Simulation summary

Ga4SnO7 (Pmn21), hole carriers by r²SCAN + SOC → Seebeck coefficient at 300 K (doping 1e+18 per cm³) 645 μV/K, Seebeck coefficient at 300 K (doping 1e+19 per cm³) 448 μV/K, Seebeck coefficient at 300 K (doping 1e+20 per cm³) 261 μV/K, Seebeck coefficient at 300 K (doping 1e+21 per cm³) 129 μV/K